Calculated properties

Q: What does r²SCAN give for the recoil ejection of Cl from the surface of hydroxylated monoclinic HfO2(001), with 7.6 bridging OH per nm², then modified (OH replaced by Cl: 0.9 per nm²) (topmost Cl, bonded to 2 Hf atoms of the slab, initial velocity along the outward normal, 1.06 nm² supercell, T = 0 K)?
A: The ⟨d(Cl-Hf)⟩ to the surface before the kick is 2.65 Å, the net Bader charge of the kicked chlorine atom prior to recoil is -0.68 e and the mean Bader charge on the bonded Hf neighbors before the kick is 2.58 e.